DFT results

DFT-PBEsol run on CuO3Zn2 (space group R3, rhombohedral), at a pressure of 5 GPa finished: net magnetic moment μ = 0.13 μ_B/atom
PW91 run on PVSe4 (space group P-6m2) finished: net magnetic moment μ = 0.15 μ_B/atom
DFT-PBE run on MnRu3 (space group P4/mmm, tetragonal), with the lattice vectors of MnFe3 finished: net magnetic moment μ = 0.54 μ_B/atom
DFT-PBEsol run on O6RuSnSr2 (space group P4/mmm, tetragonal) (remark: doubtful) finished: net magnetic moment μ = 0.14 μ_B/atom
WC run on CoCu2Ti (space group Pmmm, orthorhombic), +0.75% axial strain in the [100] direction finished: net magnetic moment μ = 0.09 μ_B/atom
DFT (r2SCAN) run on Ca2NiO6W (space group P21/c, monoclinic) finished: net magnetic moment μ = 0.20 μ_B/atom
DFT-PBEsol run on Cl2CuH4O4Pb2 (space group P4mm, tetragonal), +2% (001) biaxial strain, out-of-plane dimension fixed finished: net magnetic moment μ = 0.08 μ_B/atom
DFT-PBEsol run on FePd3 (space group Pmmm, orthorhombic), with the lattice vectors of FeCo3 finished: net magnetic moment μ = 0.79 μ_B/atom; vs measured: unstrained FePd3 (Cu3Au type, Pm-3m): saturation moment per atom = 1 μB (approximate value)